When random substitution of aluminum by tin in RuAl [Pm$\bar{3}$m, cubic] (c = 11.8/100 per lattice site, or 24% relative to Al sites only, static ions, directional average) is calculated with PBEsol + Kubo-Greenwood (remark: the extrapolation to zero broadening is over 20% unsure), the ρ$_{0}$ is 2.8 uOhm cm and the ratio of residual resistivity ρ$_{0}$ to defect content is 0.24 μΩ cm per % of sites.
We ran PBEsol + Kubo-Greenwood on random substitution of copper by molybdenum in Cu [Fm$\bar{3}$m, cubic] (c = 2.9/100 per lattice site, FM starting guess, static ions, averaged over current directions, 1/ρ = 1/ρ_↑ + 1/ρ_↓) (remark: over 15% unsure, as the sampled cells differ; spin mixing could raise it; relaxed without spin) and found that its ρ$_{0}$ is 40.9 uOhm cm and its ratio of residual resistivity ρ$_{0}$ to defect content is 14 μΩ cm per % of sites.